Calculated properties

Si2As2O (Cmc21), (010) surface, 12.6 Å film; HSE06@PBE; ionization potential 5.32 eV
(11-20) Cd2SeTe surface (P3m1, trigonal), 9.1 Å slab; DFT (LDA); ionization potential 5.69 eV
(010) ZnCd3SSe3 surface (Cm, monoclinic), 6.2 Å slab; WC; ionization potential 5.95 eV
SnZrS4 (P2/m, monoclinic), freestanding sheet, number of layers: 2; hybrid DFT (HSE06); ionization potential 7.22 eV